Simulation summary

## InAuZrTe3 [Cmcm], (010) surface, 14.9 Å film
SG4 results
work function Φ: 3.9 eV